excess nitrogen atom in a-TiSi, in one cell, at the most stable site, with nearby atoms Si 1.85, Ti 2.08, Ti 2.09, Ti 2.10, Ti 2.14, Ti 2.16 Å away, without zero-point energy | PBEsol on rescaled r2SCAN geometries (remark: not checked against measurements; a learned potential made the glass) | solution energy per atom at the most stable site relative to N2 gas -2.65 eV
excess hydrogen atom in a-Pd78Cu6Si16, not ZPE-corrected, lowest-energy site of one cell, surrounding Pd atoms at 1.81, 1.81, 1.87 and 1.87 Å | PBEsol on rescaled r2SCAN geometries (remark: the same calculation in r2SCAN missed its lab check on diffusion barriers; a learned potential made the glass) | solution energy per atom at the most stable site relative to H2 gas -0.41 eV
an extra H atom in amorphous Ta4N5, in one cell, at the most stable site, with nearby atoms N 1.03, N 1.99, Ta 2.63 Å away, without zero-point energy | PBEsol on rescaled r2SCAN geometries (remark: not checked against measurements; a learned potential made the glass) | solution energy per atom at the most stable site relative to H2 gas -0.56 eV
excess fluorine atom in a-MoN, one simulated sample, most stable site, local environment of Mo at 2.12, 2.13 and 2.30 Å, neglecting zero-point motion | PBEsol on rescaled r2SCAN geometries (remark: not checked against measurements; a most stable site has a host atom moved to another place, and a lower one may have been missed; a learned potential made the glass) | solution energy per atom at the most stable site relative to F2 gas -2.52 eV
an extra F atom in amorphous Ta2N, in one cell, at the most stable site, with nearby atoms Ta 2.14, Ta 2.16, Ta 2.21 Å away, without zero-point energy | PBEsol on rescaled r2SCAN geometries (remark: not checked against measurements; a cell of the glass isn't fully settled; a most stable site has a host atom moved to another place, and a lower one may have been missed; a learned potential made the glass) | solution energy per atom at the most stable site relative to F2 gas -4.18 eV
excess hydrogen atom in a-TiN, not ZPE-corrected, lowest-energy site of one cell, surrounding Ti atoms at 1.91, 1.93, 2.02 and 2.02 Å | r²SCAN (remark: not checked against measurements; a learned potential made the glass) | solution energy per atom at the most stable site relative to H2 gas -0.72 eV
an extra H atom in amorphous Mo2C, in one cell, at the most stable site, with nearby atoms Mo 1.81, Mo 1.88, Mo 2.00 Å away, without zero-point energy | PBEsol on rescaled r2SCAN geometries (remark: not checked against measurements; a learned potential made the glass) | solution energy per atom at the most stable site relative to H2 gas -0.23 eV
an extra C atom in amorphous Ta36Si14N50, mean over cells, without zero-point energy | r²SCAN (remark: not checked against measurements; the glass itself settled at a site, which makes this unsure; a learned potential made the glass) | solution energy at the most stable site (per atom, from diamond) 0.10 eV
excess carbon atom in a-TaN, in one cell, at the most stable site, with nearby atoms Ta 2.11, Ta 2.16, Ta 2.16, Ta 2.19, Ta 2.27, Ta 2.31 Å away, without zero-point energy | RPBE on rescaled r2SCAN geometries (remark: not checked against measurements; a most stable site has a host atom moved to another place, and a lower one may have been missed; a learned potential made the glass) | solution energy at the most stable site (per atom, from diamond) -0.54 eV
excess oxygen atom in a-Ta50N32O18, not ZPE-corrected, lowest-energy site of one cell, surrounding Ta atoms at 2.00, 2.09, 2.11 and 2.17 Å | PBEsol on rescaled r2SCAN geometries (remark: not checked against measurements; a learned potential made the glass) | dissolution energy per atom from gaseous triplet O2 at the most stable site -4.32 eV
excess oxygen atom in a-Ru72B28, in one cell, at the most stable site, with nearby atoms B 1.40, B 1.44, Ru 2.03 Å away, without zero-point energy | r²SCAN (remark: not checked against measurements; a learned potential made the glass) | dissolution energy per atom from gaseous triplet O2 at the most stable site -0.79 eV
an extra F atom in amorphous W2N, in one cell, at the most stable site, with nearby atoms W 2.14, W 2.29, N 2.39, W 2.51, W 2.61, W 2.70 Å away, without zero-point energy | RPBE on rescaled r2SCAN geometries (remark: not checked against measurements; a cell of the glass isn't fully settled; a most stable site has a host atom moved to another place, and a lower one may have been missed; a learned potential made the glass) | solution energy per atom at the most stable site relative to F2 gas -2.31 eV
excess hydrogen atom in a-Ti35Al15N50, in one cell, at the most stable site, with nearby atoms Al 1.72, Al 1.87, Ti 2.24 Å away, without zero-point energy | PBEsol on rescaled r2SCAN geometries (remark: not checked against measurements; a learned potential made the glass) | solution energy per atom at the most stable site relative to H2 gas -0.70 eV
excess oxygen atom in a-Ta36Si14N50, in one cell, at the most stable site, with nearby atoms Ta 2.10, Ta 2.12, Ta 2.13, N 2.36, Ta 2.42 Å away, without zero-point energy | r²SCAN (remark: not checked against measurements; the glass itself settled at a site, which makes this unsure; a cell of the glass isn't fully settled; a learned potential made the glass) | dissolution energy per atom from gaseous triplet O2 at the most stable site -4.02 eV
excess chlorine atom in a-Ru50Ta50, in one cell, at the most stable site, with nearby atoms Ru 2.37, Ru 2.48, Ta 2.48, Ru 2.51, Ta 2.62, Ta 2.70 Å away, without zero-point energy | RPBE on rescaled r2SCAN geometries (remark: not checked against measurements; a site's energy may be too low, if the glass itself settled; a learned potential made the glass) | solution energy per atom at the most stable site relative to Cl2 gas 1.11 eV
excess oxygen atom in a-Ru37Ta37N26, in one cell, at the most stable site, with nearby atoms Ru 2.04, Ta 2.05, Ta 2.11, Ta 2.12 Å away, without zero-point energy | r²SCAN (remark: not checked against measurements; a learned potential made the glass) | dissolution energy per atom from gaseous triplet O2 at the most stable site -3.52 eV
excess fluorine atom in a-Mo2C, one simulated sample, most stable site, local environment of Mo at 2.15, 2.16 and 2.37 Å, neglecting zero-point motion | r²SCAN (remark: not checked against measurements; a site's energy may be too low, if the glass itself settled; a most stable site has a host atom moved to another place, and a lower one may have been missed; a learned potential made the glass) | solution energy per atom at the most stable site relative to F2 gas -2.35 eV
an extra N atom in amorphous MoN, mean over cells, without zero-point energy | PBEsol on rescaled r2SCAN geometries (remark: not checked against measurements; a most stable site has a host atom moved to another place, and a lower one may have been missed; a learned potential made the glass) | solution energy per atom at the most stable site relative to N2 gas -0.90 eV
an extra O atom in amorphous W4N, mean over cells, without zero-point energy | RPBE on rescaled r2SCAN geometries (remark: not checked against measurements; the glass itself settled at a site, which makes this unsure; a most stable site has a host atom moved to another place, and a lower one may have been missed; a learned potential made the glass) | dissolution energy per atom from gaseous triplet O2 at the most stable site -2.21 eV
excess hydrogen atom in a-Ir45Ta55, not ZPE-corrected, lowest-energy site of one cell, surrounding Ta atoms at 1.90, 1.96, 2.09 and 2.11 Å | r²SCAN (remark: this method missed its lab check on diffusion barriers; a learned potential made the glass) | solution energy per atom at the most stable site relative to H2 gas -0.37 eV
excess hydrogen atom in a-Ta36Si14N50, in one cell, at the most stable site, with nearby atoms Ta 1.85, Ta 1.86, N 2.39 Å away, without zero-point energy | RPBE on rescaled r2SCAN geometries (remark: not checked against measurements; a learned potential made the glass) | solution energy per atom at the most stable site relative to H2 gas -0.57 eV
excess oxygen atom in a-Ta50Si20N30, not ZPE-corrected, lowest-energy site of one cell, surrounding Ta atoms at 2.04, 2.12, 2.13 and 2.16 Å | RPBE on rescaled r2SCAN geometries (remark: not checked against measurements; a learned potential made the glass) | dissolution energy per atom from gaseous triplet O2 at the most stable site -2.88 eV
excess oxygen atom in a-WN, not ZPE-corrected, lowest-energy site of one cell, surrounding W atoms at 1.99, 2.11, 2.17 and 2.18 Å | PBEsol on rescaled r2SCAN geometries (remark: not checked against measurements; a learned potential made the glass) | dissolution energy per atom from gaseous triplet O2 at the most stable site -2.05 eV
an extra O atom in amorphous Mo2C, in one cell, at the most stable site, with nearby atoms Mo 2.05, Mo 2.05, Mo 2.06, Mo 2.06, Mo 2.25 Å away, without zero-point energy | r²SCAN (remark: not checked against measurements; a learned potential made the glass) | dissolution energy per atom from gaseous triplet O2 at the most stable site -2.42 eV
an extra N atom in amorphous Ti37Al27C36, in one cell, at the most stable site, with nearby atoms Al 1.92, Al 1.93, Ti 2.13, Ti 2.15, Ti 2.20 Å away, without zero-point energy | RPBE on rescaled r2SCAN geometries (remark: not checked against measurements; a learned potential made the glass) | solution energy per atom at the most stable site relative to N2 gas -1.11 eV
excess oxygen atom in a-TaC, not ZPE-corrected, lowest-energy site of one cell, surrounding Ta atoms at 2.02, 2.09, 2.10 and 2.10 Å | PBEsol on rescaled r2SCAN geometries (remark: not checked against measurements; the glass itself settled at a site, which makes this unsure; a most stable site has a host atom moved to another place, and a lower one may have been missed; a learned potential made the glass) | dissolution energy per atom from gaseous triplet O2 at the most stable site -3.44 eV
excess oxygen atom in a-Ta2N, not ZPE-corrected, lowest-energy site of one cell, surrounding Ta atoms at 2.07, 2.13, 2.27 and 2.30 Å | RPBE on rescaled r2SCAN geometries (remark: not checked against measurements; the glass itself settled at a site, which makes this unsure; a most stable site has a host atom moved to another place, and a lower one may have been missed; a learned potential made the glass) | dissolution energy per atom from gaseous triplet O2 at the most stable site -3.67 eV
excess hydrogen atom in a-WN, one simulated sample, most stable site, local environment of N at 1.03, 2.32 and 2.38 Å, neglecting zero-point motion | RPBE on rescaled r2SCAN geometries (remark: not checked against measurements; a learned potential made the glass) | solution energy per atom at the most stable site relative to H2 gas -0.13 eV
excess hydrogen atom in a-Ti37Al27C36, one simulated sample, most stable site, local environment of Ti at 1.83, 1.94 and 1.99 Å, neglecting zero-point motion | RPBE on rescaled r2SCAN geometries (remark: not checked against measurements; a learned potential made the glass) | solution energy per atom at the most stable site relative to H2 gas -0.40 eV
excess fluorine atom in a-Ta36Si14N50, in one cell, at the most stable site, with nearby atoms Ta 2.07, Ta 2.09, N 2.49 Å away, without zero-point energy | PBEsol on rescaled r2SCAN geometries (remark: not checked against measurements; a learned potential made the glass) | solution energy per atom at the most stable site relative to F2 gas -3.91 eV